When a neutral vacancy on the Mn sublattice in MnNi2Al4 (space group #166) (28-atom cell) is calculated with HISS, the density of states within about 0.4 eV of the Fermi energy is 0.225 states/eV per atom, the spin polarization near EF is 16.00 %, the net magnetic moment of the simulation cell (spin only) is 9.904 μB and the largest atomic spin magnetic moment is 3.889 μB.